Relaxed structures from a DFT study of these cases:
- In on Si's site with added H near the interface of SiO2 on Si(001) (model 3)
- In on Si's site near the interface of SiO2 on Si(001) (model 3)

They can include metastable forms and reference structures, such as a clean host or a free molecule. Learned potentials proposed many of the starting structures, and made any amorphous part.

A periodic cell (H7InO69Si132, charge +2), relaxed in r2SCAN:
209
Lattice="10.8886 0 0 0 10.8886 0 0.5359 0.1607 30.0152" pbc="T T T"
O 2.81 8.193 0.142
O 8.329 2.7 0.239
Si 4.389 4.109 0.6
Si 1.65 7.103 0.566
Si 3.936 9.314 0.588
Si 1.275 1.275 0.678
Si 7.249 1.561 0.735
Si 7.44 7.368 0.724
Si 9.125 9.093 0.697
Si 9.445 3.775 0.798
Si 2.813 5.413 1.837
Si 2.829 0.034 1.942
Si 8.316 5.518 1.941
Si 0.077 8.21 1.945
Si 5.577 8.201 1.921
Si 5.666 2.766 2.032
Si 8.299 10.837 2.077
Si 0.061 2.622 2.155
Si 4.216 6.762 3.232
Si 4.225 1.377 3.297
Si 1.487 4.09 3.303
Si 9.709 6.787 3.346
Si 1.453 9.566 3.305
Si 6.977 4.159 3.355
Si 6.839 9.558 3.382
Si 9.631 1.27 3.477
Si 2.845 8.15 4.621
Si 5.526 0.035 4.748
Si 2.853 2.729 4.678
Si 8.283 2.738 4.737
Si 0.154 5.431 4.723
Si 5.557 5.464 4.701
Si 8.277 8.16 4.679
Si 0.141 10.839 4.794
Si 4.212 4.084 6.043
Si 1.514 6.81 6.042
Si 4.169 9.51 6.038
Si 1.496 1.365 6.065
Si 6.91 1.389 6.078
Si 9.669 4.072 6.072
Si 6.927 6.809 6.056
Si 9.631 9.491 6.085
Si 5.556 2.738 7.447
Si 11.012 2.706 7.448
Si 2.862 5.444 7.426
Si 8.293 5.434 7.428
Si 11.018 8.138 7.432
Si 5.55 8.166 7.419
Si 2.832 10.871 7.435
Si 8.279 10.898 7.431
Si 4.191 1.359 8.769
Si 9.641 1.351 8.811
Si 1.497 4.072 8.764
Si 6.932 4.084 8.796
Si 4.215 6.796 8.8
Si 9.664 6.78 8.785
Si 1.469 9.511 8.794
Si 6.904 9.537 8.761
Si 2.843 2.717 10.147
Si 11.037 5.412 10.145
Si 8.274 8.162 10.102
Si 5.541 10.891 10.134
Si 8.273 2.719 10.19
Si 5.586 5.44 10.185
Si 2.836 8.153 10.174
Si 11 10.862 10.18
Si 1.503 1.338 11.506
Si 6.855 1.361 11.51
Si 4.21 4.058 11.509
Si 9.667 4.095 11.508
Si 1.497 6.759 11.529
Si 6.963 6.824 11.505
Si 4.191 9.543 11.508
Si 9.611 9.485 11.497
Si 11.021 2.693 12.848
Si 8.2 10.837 12.826
Si 5.485 2.679 12.916
Si 2.912 5.429 12.914
Si 8.356 5.502 12.866
Si 10.955 8.085 12.858
Si 5.584 8.2 12.85
Si 2.813 10.851 12.927
Si 9.59 1.301 14.083
Si 1.496 4.061 14.208
Si 4.25 6.897 14.246
Si 1.409 9.423 14.154
Si 4.216 1.274 14.296
Si 9.655 6.785 14.324
Si 6.898 9.514 14.284
In 6.925 4.136 14.443
Si 10.899 10.785 15.433
Si 2.904 2.743 15.585
Si 11.053 5.372 15.624
Si 2.786 8.166 15.57
Si 8.501 2.569 15.707
Si 8.311 8.214 15.662
Si 5.6 10.89 15.71
Si 5.743 5.965 15.837
H 4.048 3.795 15.868
O 1.073 1.004 16.048
Si 10.169 3.645 16.926
Si 1.723 6.545 16.924
Si 3.995 9.635 16.905
Si 7.297 1.101 17.023
Si 9.434 9.763 16.978
Si 4.284 4.848 17.117
O 2.464 2.599 17.183
Si 0.913 2.039 17.31
Si 6.963 7.275 17.361
O 2.846 5.459 17.483
H 3.071 10.581 17.594
O 8.305 10.806 17.562
O 4.959 3.944 18.241
O 6.742 1.987 18.279
H 9.766 4.033 18.289
O 1.076 7.197 18.258
O 10.032 8.987 18.282
Si 5.382 8.625 18.448
O 0.449 1.153 18.573
O 7.516 4.491 18.887
Si 6.323 3.39 18.956
O 9.566 6.432 18.983
Si 10.627 7.668 19.026
Si 7.986 6.041 19.176
O 5.919 9.933 19.279
O 4.78 7.561 19.555
Si 10.988 1.21 20.164
O 9.388 1.161 20.483
O 5.894 3.12 20.466
O 11.044 8.112 20.517
O 0.72 2.603 20.66
O 7.731 6.312 20.759
Si 5.653 10.445 20.8
O 0.75 10.753 20.797
O 4.655 0.817 20.881
O 3.294 3.021 21.026
Si 4.576 7.686 21.175
Si 4.731 2.375 21.315
O 1.596 4.985 21.41
O 7.072 10.919 21.374
O 3.047 7.283 21.503
Si 10.959 9.433 21.459
Si 8.631 0.278 21.636
Si 1.806 3.368 21.577
O 4.962 9.207 21.594
O 9.383 9.735 21.7
O 5.521 6.668 21.985
Si 7.017 6.112 22.209
Si 2.348 6.082 22.337
O 7.012 4.558 22.679
O 5.205 2.562 22.848
O 0.814 9.162 22.855
O 8.762 1.038 23.048
O 1.54 2.827 23.07
O 3.5 5.248 23.113
O 7.706 6.99 23.378
O 1.377 6.685 23.468
Si 6.226 3.527 23.663
H 1.992 3.231 23.818
Si 0.682 8.037 24.006
O 10.035 7.7 24.271
Si 8.104 1.218 24.507
O 7.22 2.576 24.508
O 5.369 4.417 24.709
Si 3.929 5.137 24.658
Si 8.587 7.21 24.716
O 7.206 10.794 24.884
O 2.762 4.203 25.302
O 4.014 6.594 25.338
O 1.345 8.57 25.362
O 9.327 1.406 25.547
O 8.692 5.796 25.519
O 7.981 8.367 25.685
O 5.457 8.823 25.696
H 2.807 10.594 25.822
Si 6.9 9.555 25.892
O 0.756 2.69 26.141
Si 4.555 7.674 26.416
Si 2.159 9.439 26.451
Si 10.163 2.231 26.643
Si 2.034 3.564 26.591
O 9.359 3.6 26.996
Si 8.958 5.174 26.987
O 3.289 8.437 27.083
O 3.106 2.606 27.328
O 5.277 4.15 27.422
O 6.936 10.188 27.395
O 5.415 6.836 27.521
O 1.634 4.783 27.569
O 1.139 9.979 27.594
O 5.369 1.446 27.73
O 10.171 6.027 27.683
O 10.375 1.206 27.895
O 7.603 5.338 27.85
Si 4.555 2.813 27.997
Si 6.017 5.443 28.085
Si 6.155 0.226 28.456
Si 0.576 5.529 28.522
Si 11.021 10.768 28.572
O 9.898 9.731 29.145
O 1.371 6.732 29.262
H 7.68 7.293 29.31
O 5.107 10.182 29.278
O 7.216 0.916 29.462
O 4.39 3.101 29.593
O 10.924 4.454 29.601
H 2.315 2.339 29.658
O 5.747 5.361 29.699
O 0.896 0.309 29.939

A periodic cell (H7InO69Si132, charge -1, net moment 1 μB), relaxed in r2SCAN:
209
Lattice="10.8886 0 0 0 10.8886 0 0.5359 0.1607 30.0152" pbc="T T T"
O 2.808 8.187 0.136
O 8.319 2.697 0.235
Si 1.654 7.101 0.614
Si 3.929 9.306 0.626
Si 1.286 1.288 0.73
Si 4.391 4.107 0.651
Si 9.131 9.095 0.75
Si 7.246 1.562 0.781
Si 9.432 3.765 0.835
Si 7.449 7.377 0.773
Si 2.809 5.408 1.853
Si 5.57 8.206 1.942
Si 2.83 0.026 1.964
Si 8.325 5.513 1.959
Si 0.082 8.205 1.967
Si 5.672 2.767 2.057
Si 8.291 10.838 2.098
Si 10.926 2.612 2.181
Si 4.222 1.378 3.326
Si 1.482 4.079 3.325
Si 4.214 6.759 3.263
Si 1.451 9.562 3.341
Si 6.982 4.163 3.389
Si 9.71 6.784 3.374
Si 6.833 9.559 3.411
Si 9.62 1.259 3.521
Si 2.843 8.146 4.621
Si 2.848 2.726 4.68
Si 8.278 2.737 4.74
Si 0.153 5.423 4.729
Si 5.554 5.46 4.707
Si 8.273 8.158 4.673
Si 5.52 0.033 4.757
Si 0.138 10.836 4.804
Si 1.494 1.364 6.08
Si 6.904 1.393 6.092
Si 4.206 4.08 6.055
Si 9.663 4.066 6.085
Si 1.514 6.807 6.052
Si 6.927 6.811 6.066
Si 4.161 9.505 6.051
Si 9.622 9.482 6.095
Si 5.548 2.736 7.434
Si 11.006 2.703 7.433
Si 2.859 5.44 7.41
Si 8.288 5.431 7.412
Si 11.008 8.131 7.414
Si 5.547 8.165 7.404
Si 2.826 10.868 7.421
Si 8.275 10.894 7.412
Si 9.633 1.348 8.803
Si 4.185 1.356 8.763
Si 1.489 4.07 8.755
Si 6.928 4.082 8.789
Si 4.21 6.794 8.792
Si 9.658 6.777 8.779
Si 1.459 9.506 8.783
Si 6.9 9.539 8.754
Si 2.831 2.713 10.113
Si 11.032 5.406 10.116
Si 2.828 8.152 10.135
Si 8.268 8.163 10.069
Si 5.534 10.892 10.105
Si 10.992 10.857 10.147
Si 8.268 2.715 10.156
Si 5.579 5.437 10.152
Si 1.494 1.334 11.482
Si 6.851 1.358 11.49
Si 4.199 4.052 11.481
Si 9.663 4.089 11.486
Si 1.492 6.757 11.503
Si 6.958 6.823 11.48
Si 4.18 9.542 11.481
Si 9.602 9.482 11.475
Si 11.008 2.683 12.806
Si 8.347 5.497 12.818
Si 10.949 8.082 12.814
Si 5.572 8.197 12.8
Si 8.198 10.839 12.787
Si 5.473 2.68 12.871
Si 2.91 5.43 12.871
Si 2.8 10.843 12.887
Si 9.594 1.283 14.07
Si 1.397 9.415 14.13
Si 1.492 4.054 14.159
Si 4.245 6.904 14.219
Si 6.885 9.511 14.237
Si 4.205 1.274 14.253
Si 9.648 6.779 14.277
In 6.922 4.128 14.405
Si 10.895 10.771 15.387
Si 2.898 2.743 15.534
Si 2.78 8.165 15.518
Si 8.484 2.579 15.648
Si 11.05 5.368 15.571
Si 8.3 8.208 15.612
Si 5.597 10.892 15.666
H 4.044 3.796 15.827
Si 5.746 5.957 15.773
O 1.071 0.966 16.057
Si 10.163 3.637 16.869
Si 1.723 6.541 16.865
Si 3.994 9.627 16.866
Si 9.422 9.757 16.919
Si 7.303 1.106 16.966
O 2.461 2.601 17.143
Si 4.287 4.856 17.052
Si 0.908 2.048 17.266
Si 6.951 7.266 17.318
O 2.851 5.465 17.45
O 8.302 10.806 17.53
H 3.085 10.565 17.587
O 6.74 1.98 18.246
O 4.953 3.955 18.2
H 9.765 4.03 18.235
O 1.068 7.183 18.213
O 10.015 8.983 18.246
Si 5.382 8.612 18.403
O 0.468 1.204 18.578
Si 6.312 3.387 18.901
O 7.51 4.486 18.881
O 9.56 6.426 18.973
Si 10.62 7.663 18.967
Si 7.972 6.045 19.133
O 5.923 9.914 19.265
O 4.781 7.563 19.545
Si 10.977 1.223 20.148
O 5.872 3.118 20.419
O 9.375 1.165 20.474
O 11.048 8.109 20.467
O 0.69 2.597 20.721
O 7.726 6.311 20.735
Si 5.646 10.439 20.768
O 0.729 10.755 20.775
O 4.643 0.81 20.854
O 3.277 3.007 21.024
Si 4.582 7.687 21.154
Si 4.727 2.37 21.276
O 1.597 4.98 21.431
Si 10.941 9.421 21.407
O 7.055 10.929 21.366
O 3.057 7.277 21.504
Si 8.62 0.266 21.61
Si 1.802 3.362 21.598
O 4.955 9.212 21.584
O 9.36 9.714 21.644
O 5.529 6.683 21.986
Si 7.025 6.115 22.186
Si 2.354 6.084 22.343
O 7.005 4.559 22.659
O 5.209 2.556 22.81
O 0.784 9.155 22.813
O 8.771 0.988 23.042
O 1.565 2.835 23.102
O 3.5 5.251 23.128
O 7.729 6.974 23.366
O 1.375 6.697 23.463
Si 6.225 3.516 23.634
H 2.01 3.255 23.847
Si 0.678 8.056 23.989
O 10.037 7.715 24.285
Si 8.114 1.205 24.498
O 7.229 2.562 24.462
O 5.367 4.387 24.695
Si 3.936 5.127 24.673
Si 8.588 7.209 24.72
O 7.209 10.793 24.899
O 2.762 4.207 25.32
O 4.043 6.586 25.34
O 1.369 8.618 25.314
O 9.343 1.42 25.522
O 8.705 5.8 25.523
O 7.967 8.366 25.676
O 5.451 8.828 25.721
Si 6.895 9.559 25.922
H 2.836 10.601 25.87
O 0.763 2.694 26.159
Si 4.556 7.666 26.439
Si 2.156 9.445 26.463
Si 2.04 3.567 26.624
Si 10.166 2.228 26.652
O 9.35 3.596 26.978
Si 8.966 5.175 27.001
O 3.267 8.411 27.075
O 3.121 2.608 27.336
O 5.285 4.148 27.426
O 6.937 10.195 27.413
O 5.415 6.828 27.534
O 1.636 4.786 27.589
O 1.105 9.967 27.573
O 5.372 1.439 27.74
O 10.187 6.017 27.682
O 7.602 5.343 27.84
O 10.36 1.187 27.879
Si 4.569 2.811 28.027
Si 6.02 5.435 28.117
Si 6.151 0.224 28.499
Si 0.576 5.521 28.566
Si 11.021 10.765 28.596
O 9.91 9.738 29.18
O 1.369 6.723 29.291
O 5.098 10.169 29.288
H 7.69 7.303 29.354
O 7.21 0.922 29.485
O 4.409 3.107 29.607
O 10.901 4.43 29.601
H 2.334 2.382 29.738
O 5.754 5.35 29.715
O 0.947 0.339 29.902

A periodic cell (H7InO69Si132, charge -1, net moment 1 μB), relaxed in r2SCAN:
209
Lattice="10.8886 0 0 0 10.8886 0 0.5359 0.1607 30.0152" pbc="T T T"
O 2.812 8.19 0.136
O 8.323 2.7 0.233
Si 4.392 4.108 0.644
Si 1.656 7.103 0.608
Si 3.932 9.31 0.625
Si 1.289 1.292 0.725
Si 9.136 9.099 0.75
Si 7.25 1.564 0.775
Si 9.435 3.77 0.831
Si 7.452 7.381 0.772
Si 2.812 5.411 1.849
Si 5.574 8.211 1.942
Si 2.834 0.032 1.962
Si 8.33 5.518 1.957
Si 0.087 8.208 1.965
Si 5.676 2.769 2.05
Si 8.296 10.843 2.095
Si 0.042 2.618 2.177
Si 4.228 1.382 3.324
Si 1.488 4.084 3.324
Si 4.219 6.763 3.259
Si 1.456 9.566 3.338
Si 6.987 4.166 3.382
Si 9.717 6.787 3.374
Si 6.838 9.564 3.411
Si 9.625 1.265 3.518
Si 2.849 8.153 4.618
Si 2.858 2.733 4.68
Si 8.284 2.744 4.737
Si 0.162 5.429 4.73
Si 5.562 5.464 4.7
Si 8.28 8.163 4.673
Si 5.527 0.039 4.758
Si 0.144 10.841 4.8
Si 1.502 1.368 6.075
Si 6.912 1.401 6.091
Si 4.218 4.089 6.054
Si 9.67 4.071 6.083
Si 1.523 6.815 6.053
Si 6.933 6.813 6.062
Si 4.166 9.511 6.05
Si 9.63 9.49 6.094
Si 5.559 2.746 7.435
Si 11.015 2.707 7.427
Si 8.297 5.439 7.41
Si 2.876 5.452 7.409
Si 11.018 8.143 7.414
Si 5.553 8.166 7.399
Si 2.831 10.875 7.421
Si 8.285 10.904 7.409
Si 1.504 4.077 8.739
Si 6.902 9.545 8.74
Si 4.189 1.368 8.758
Si 9.65 1.351 8.803
Si 6.942 4.09 8.792
Si 4.222 6.807 8.804
Si 9.665 6.789 8.774
Si 1.47 9.514 8.79
Si 2.833 2.723 10.109
Si 11.055 5.421 10.092
Si 8.277 8.185 10.059
Si 5.532 10.891 10.088
Si 8.291 2.722 10.155
Si 5.594 5.443 10.157
Si 2.841 8.168 10.151
Si 11.007 10.867 10.158
Si 1.51 1.344 11.497
Si 6.871 1.338 11.458
Si 4.201 4.06 11.479
Si 9.719 4.086 11.466
Si 1.505 6.754 11.501
Si 6.974 6.846 11.473
Si 9.614 9.487 11.48
Si 4.182 9.575 11.501
Si 5.445 2.599 12.824
Si 11.07 2.728 12.831
Si 8.449 5.545 12.765
Si 10.961 8.077 12.808
Si 5.575 8.217 12.799
Si 8.196 10.838 12.79
Si 2.912 5.435 12.885
Si 2.816 10.885 12.933
Si 9.587 1.343 14.025
In 6.703 4.363 14.106
Si 1.368 9.444 14.121
Si 1.577 4.035 14.237
Si 4.214 6.952 14.209
Si 6.889 9.513 14.249
Si 4.181 1.349 14.336
Si 9.68 6.785 14.306
Si 10.831 10.776 15.382
Si 2.74 8.196 15.53
Si 11.098 5.374 15.586
Si 8.273 8.17 15.621
Si 3.119 2.953 15.72
H 7.603 3.583 15.681
Si 5.583 10.891 15.667
Si 8.62 2.471 15.811
Si 5.644 5.952 15.777
O 1.051 0.875 16.084
Si 10.289 3.639 16.933
Si 4.191 4.652 16.886
Si 1.765 6.537 16.912
Si 3.987 9.628 16.878
Si 9.391 9.715 16.922
Si 7.267 1.038 17.034
O 2.504 2.474 17.232
Si 0.961 1.965 17.274
Si 6.919 7.213 17.306
O 2.913 5.515 17.481
H 3.106 10.572 17.621
O 8.26 10.732 17.571
O 5.008 3.986 18.138
O 10.038 8.965 18.23
O 6.728 1.955 18.279
H 9.874 4.004 18.302
O 1.079 7.166 18.251
Si 5.375 8.588 18.402
O 0.425 1.16 18.58
Si 6.301 3.396 18.886
O 7.556 4.441 18.874
O 9.549 6.421 18.965
Si 10.62 7.649 18.976
Si 7.968 6.013 19.122
O 5.925 9.894 19.258
O 4.773 7.557 19.552
Si 10.959 1.206 20.151
O 5.846 3.153 20.407
O 9.358 1.15 20.48
O 11.021 8.1 20.481
O 0.676 2.586 20.706
O 7.701 6.293 20.718
O 4.649 0.819 20.82
Si 5.635 10.434 20.755
O 0.715 10.747 20.794
O 3.259 2.995 21.029
Si 4.568 7.689 21.156
Si 4.719 2.376 21.259
O 1.582 4.973 21.425
Si 10.927 9.412 21.422
O 7.042 10.911 21.369
O 3.043 7.273 21.505
Si 8.604 0.256 21.619
Si 1.782 3.354 21.589
O 4.926 9.22 21.577
O 9.348 9.706 21.668
O 5.523 6.699 21.999
Si 7.014 6.112 22.178
Si 2.342 6.075 22.336
O 6.992 4.559 22.657
O 5.208 2.546 22.795
O 0.779 9.144 22.823
O 8.755 0.991 23.044
O 1.534 2.832 23.095
O 3.492 5.243 23.119
O 7.739 6.966 23.351
O 1.367 6.683 23.464
Si 6.213 3.51 23.626
H 1.983 3.252 23.837
Si 0.676 8.041 23.994
O 10.037 7.705 24.3
Si 8.103 1.207 24.501
O 7.216 2.562 24.465
O 5.352 4.377 24.689
Si 3.926 5.124 24.663
Si 8.582 7.201 24.713
O 7.201 10.794 24.903
O 2.75 4.208 25.313
O 4.039 6.582 25.333
O 1.371 8.601 25.32
O 9.334 1.423 25.523
O 8.691 5.793 25.523
O 7.956 8.359 25.666
O 5.443 8.827 25.718
Si 6.889 9.555 25.918
H 2.836 10.589 25.865
O 0.76 2.692 26.16
Si 4.553 7.66 26.432
Si 2.157 9.435 26.462
Si 2.039 3.566 26.62
Si 10.162 2.227 26.65
O 9.35 3.596 26.982
Si 8.966 5.175 26.999
O 3.266 8.402 27.079
O 3.126 2.609 27.328
O 5.295 4.145 27.422
O 6.935 10.187 27.412
O 5.418 6.824 27.525
O 1.64 4.784 27.59
O 1.108 9.965 27.572
O 5.375 1.437 27.737
O 10.191 6.018 27.672
O 7.608 5.346 27.849
O 10.359 1.184 27.877
Si 4.572 2.811 28.02
Si 6.024 5.434 28.113
Si 6.154 0.223 28.495
Si 0.578 5.524 28.559
Si 11.024 10.765 28.592
O 9.914 9.738 29.18
O 1.371 6.726 29.287
O 5.101 10.173 29.289
H 7.694 7.308 29.353
O 7.216 0.922 29.479
O 4.41 3.107 29.601
O 10.901 4.436 29.598
H 2.336 2.385 29.732
O 5.752 5.353 29.711
O 0.949 0.342 29.899

A periodic cell (H7InO69Si132, charge -2), relaxed in r2SCAN:
209
Lattice="10.8886 0 0 0 10.8886 0 0.5359 0.1607 30.0152" pbc="T T T"
O 2.815 8.195 0.127
O 8.328 2.705 0.225
Si 1.662 7.112 0.619
Si 3.932 9.314 0.633
Si 1.298 1.297 0.735
Si 4.394 4.118 0.656
Si 7.254 1.575 0.783
Si 9.44 3.769 0.837
Si 7.459 7.387 0.779
Si 9.136 9.104 0.754
Si 2.814 5.418 1.852
Si 5.577 8.216 1.939
Si 2.838 0.033 1.966
Si 8.339 5.521 1.953
Si 0.087 8.216 1.963
Si 5.679 2.777 2.053
Si 8.296 10.845 2.094
Si 0.043 2.615 2.18
Si 4.231 1.388 3.324
Si 1.491 4.083 3.321
Si 4.222 6.769 3.258
Si 1.458 9.568 3.339
Si 6.992 4.173 3.38
Si 9.72 6.792 3.372
Si 6.84 9.568 3.41
Si 9.624 1.264 3.52
Si 2.852 8.154 4.608
Si 5.527 0.042 4.749
Si 2.859 2.735 4.671
Si 8.283 2.747 4.723
Si 0.163 5.428 4.718
Si 5.564 5.468 4.692
Si 8.283 8.166 4.659
Si 0.144 10.84 4.795
Si 4.219 4.09 6.043
Si 1.528 6.813 6.039
Si 4.167 9.511 6.038
Si 1.504 1.369 6.067
Si 6.915 1.405 6.079
Si 9.67 4.069 6.069
Si 6.939 6.816 6.052
Si 9.631 9.485 6.086
Si 5.56 2.746 7.417
Si 11.01 2.706 7.409
Si 2.875 5.45 7.391
Si 8.303 5.436 7.391
Si 0.133 8.137 7.395
Si 5.554 8.166 7.378
Si 2.833 10.872 7.403
Si 8.287 10.905 7.39
Si 4.194 1.363 8.738
Si 1.502 4.069 8.718
Si 6.911 9.538 8.716
Si 9.643 1.355 8.789
Si 6.948 4.086 8.771
Si 4.217 6.811 8.781
Si 9.675 6.779 8.757
Si 1.469 9.512 8.77
Si 8.29 8.178 10.023
Si 2.828 2.711 10.075
Si 8.287 2.724 10.139
Si 5.592 5.445 10.119
Si 11.059 5.407 10.077
Si 2.838 8.169 10.127
Si 5.539 10.881 10.056
Si 11.003 10.864 10.131
Si 6.859 1.334 11.437
Si 4.186 4.066 11.424
Si 6.97 6.854 11.427
Si 1.506 1.342 11.47
Si 9.711 4.09 11.461
Si 1.504 6.756 11.482
Si 9.614 9.481 11.451
Si 4.18 9.579 11.47
Si 8.415 5.571 12.734
Si 5.597 8.229 12.745
Si 5.378 2.594 12.761
Si 11.054 2.7 12.812
Si 2.912 5.415 12.839
Si 10.956 8.079 12.785
Si 8.211 10.839 12.754
Si 2.814 10.878 12.899
Si 9.64 1.251 14.033
In 7.127 3.857 14.02
Si 4.289 6.897 14.129
Si 1.431 9.387 14.1
Si 1.569 4.034 14.193
Si 6.888 9.526 14.209
Si 4.163 1.346 14.309
Si 9.667 6.789 14.277
Si 10.899 10.708 15.361
H 6.698 5.094 15.542
Si 11.088 5.376 15.539
Si 2.823 8.13 15.487
Si 8.527 2.535 15.626
Si 8.268 8.19 15.586
Si 5.595 10.914 15.628
Si 3.095 2.956 15.678
Si 5.593 6.062 15.895
O 1.052 0.869 16.079
Si 10.198 3.637 16.813
Si 4.001 9.638 16.828
Si 7.298 1.1 16.943
Si 4.161 4.627 16.902
Si 1.757 6.527 16.867
Si 9.398 9.732 16.882
Si 0.902 2.003 17.22
O 2.446 2.528 17.195
Si 6.936 7.319 17.351
O 2.882 5.495 17.48
H 3.063 10.565 17.523
O 8.295 10.795 17.5
O 4.989 3.957 18.141
O 6.778 1.984 18.233
H 9.775 4.012 18.178
O 1.068 7.205 18.188
O 9.989 8.976 18.222
Si 5.369 8.666 18.41
O 0.387 1.221 18.555
Si 6.315 3.398 18.861
O 7.526 4.493 18.867
Si 10.615 7.667 18.937
O 9.559 6.425 18.958
Si 7.97 6.051 19.123
O 5.907 9.965 19.277
O 4.772 7.62 19.555
Si 10.948 1.251 20.126
O 5.876 3.131 20.389
O 11.034 8.124 20.441
O 9.352 1.205 20.491
O 0.688 2.616 20.698
O 7.727 6.324 20.727
Si 5.628 10.478 20.781
O 0.7 10.779 20.754
O 4.618 0.843 20.863
O 3.276 3.056 20.996
Si 4.722 2.41 21.249
Si 4.58 7.725 21.161
O 1.585 5.007 21.426
Si 10.917 9.439 21.375
O 7.033 10.972 21.389
O 3.057 7.305 21.513
Si 8.605 0.288 21.613
Si 1.797 3.387 21.57
O 4.946 9.249 21.604
O 9.334 9.729 21.614
O 5.536 6.723 21.991
Si 7.029 6.142 22.178
Si 2.347 6.108 22.338
O 7.003 4.588 22.656
O 5.196 2.599 22.787
O 0.758 9.175 22.784
O 8.779 0.982 23.057
O 1.57 2.85 23.075
O 3.492 5.274 23.124
O 7.75 6.994 23.356
O 1.363 6.723 23.454
Si 6.218 3.54 23.621
H 2.012 3.272 23.82
Si 0.678 8.09 23.973
O 10.044 7.754 24.309
O 7.218 2.575 24.441
Si 8.104 1.218 24.501
O 5.362 4.407 24.687
Si 3.928 5.143 24.668
Si 8.593 7.232 24.72
O 7.192 10.811 24.903
O 2.756 4.216 25.309
O 4.033 6.599 25.34
O 1.397 8.672 25.275
O 9.324 1.441 25.532
O 8.713 5.822 25.522
O 7.955 8.383 25.671
O 5.44 8.841 25.723
Si 6.883 9.575 25.925
H 2.861 10.632 25.895
O 0.759 2.704 26.151
Si 4.546 7.678 26.441
Si 2.161 9.472 26.457
Si 2.036 3.579 26.618
Si 10.162 2.245 26.655
O 9.353 3.619 26.974
Si 8.969 5.198 27.002
O 3.254 8.422 27.072
O 3.121 2.625 27.328
O 5.286 4.161 27.419
O 6.931 10.209 27.414
O 5.407 6.839 27.532
O 1.09 9.984 27.55
O 1.628 4.802 27.574
O 5.367 1.451 27.737
O 10.188 6.037 27.687
O 7.598 5.362 27.827
O 10.359 1.204 27.88
Si 4.568 2.826 28.026
Si 6.017 5.447 28.118
Si 6.148 0.239 28.506
Si 0.578 5.533 28.57
Si 11.023 10.78 28.595
O 9.916 9.754 29.18
O 1.381 6.729 29.29
O 5.096 10.183 29.289
H 7.696 7.309 29.36
O 7.211 0.942 29.48
O 4.408 3.124 29.601
O 10.905 4.433 29.593
H 2.345 2.399 29.749
O 5.757 5.358 29.712
O 0.971 0.353 29.883
